Simulation summary

PBEsol predicts that NiAs-type MoN in P63/mmc (+2.25% shear strain between [11-20] and [0001]) has a near-Fermi-level density of states (DOS, window half-width ≈ 0.2 eV) of 0.466 states/eV per atom, a mean magnitude of the group velocity on the Fermi surface of 6.951 10⁵ m/s, a strain energy per atom of 4.671 meV per atom and a shearing stress (τ) of 6.676 GPa. PBEsol predicts that CoPtOSe in R3m (biaxially strained by -0.8% in the (0001) plane) (remark: doubtful) has a near-Fermi-level density of states (DOS, window half-width ≈ 0.2 eV) of 0.425 states/eV per atom. LDA gives MoVSTe3 in P3m1 (with the lattice vectors of WMoSTe3) (remark: doubtful) a near-Fermi-level density of states (DOS, window half-width ≈ 0.2 eV) of 0.360 states/eV per atom and a spin polarisation near the Fermi level of -13.36 %. PBEsol gives K6CSe in R-3m a near-Fermi-level density of states (DOS, window half-width ≈ 0.2 eV) of 0.779 states/eV per atom. revPBE predicts that ZrAu2 in I4/mmm (on the lattice of TiAu2) has a near-Fermi-level density of states (DOS, window half-width ≈ 0.2 eV) of 0.461 states/eV per atom and a mean magnitude of the group velocity on the Fermi surface of 2.459 10⁵ m/s. PBE gives TiCuAl in I4mm (on the lattice of NiCuAl) a near-Fermi-level density of states (DOS, window half-width ≈ 0.2 eV) of 0.663 states/eV per atom and a mean magnitude of the group velocity on the Fermi surface of 3.010 10⁵ m/s. PBE gives Cu2AgPt in C2/m a near-Fermi-level density of states (DOS, window half-width ≈ 0.2 eV) of 0.363 states/eV per atom and a mean magnitude of the group velocity on the Fermi surface of 7.185 10⁵ m/s. PBE+D3(BJ) gives 1T-TaSe2 in P-3m1 (-4.5% biaxial strain in the (0001) plane, other dimensions held) a near-Fermi-level density of states (DOS, window half-width ≈ 0.2 eV) of 0.434 states/eV per atom, a mean magnitude of the group velocity on the Fermi surface of 6.778 10⁵ m/s, a strain energy per atom of 54.96 meV per atom and an average in-plane stress (tensile positive) of -10.12 GPa. PBEsol predicts that TlAuCs2I6 in P4/mmm has a near-Fermi-level density of states (DOS, window half-width ≈ 0.2 eV) of 0.316 states/eV per atom. rev-vdW-DF2 gives Si5C4Ge in Imm2 (-1% uniaxial strain parallel to [010]) a near-Fermi-level density of states (DOS, window half-width ≈ 0.2 eV) of 0.072 states/eV per atom. optB88-vdW gives PdPtSi2 in P2_1/m (biaxially strained by -3% in the (010) plane) a near-Fermi-level density of states (DOS, window half-width ≈ 0.2 eV) of 0.222 states/eV per atom, a strain energy per atom of 17.48 meV per atom and an average in-plane stress (tensile positive) of -6.440 GPa. LDA predicts that SnGe3 in P-4m2 (+2% biaxial strain in the (100) plane, other dimensions held) has a near-Fermi-level density of states (DOS, window half-width ≈ 0.2 eV) of 0.047 states/eV per atom, a strain energy per atom of 9.106 meV per atom and an average in-plane stress (tensile positive) of 2.853 GPa. PBEsol predicts that L10 CuNi in P4/mmm (-1% uniaxial strain parallel to [110]) (remark: doubtful) has a near-Fermi-level density of states (DOS, window half-width ≈ 0.2 eV) of 1.130 states/eV per atom. vdW-DF-cx predicts that Li2TaO2 in P-3m1 (+1.5% shear strain between [010] and [100]) has a near-Fermi-level density of states (DOS, window half-width ≈ 0.2 eV) of 0.171 states/eV per atom, a strain energy per atom of 0.229 meV per atom and a shearing stress (τ) of 0.531 GPa. PBEsol predicts that SnCu3Ag3Sb in Pmm2 (external pressure of 8 GPa) has a near-Fermi-level density of states (DOS, window half-width ≈ 0.2 eV) of 0.212 states/eV per atom. PBE predicts that AlMo in R-3m has a near-Fermi-level density of states (DOS, window half-width ≈ 0.2 eV) of 0.641 states/eV per atom and a mean magnitude of the group velocity on the Fermi surface of 5.842 10⁵ m/s.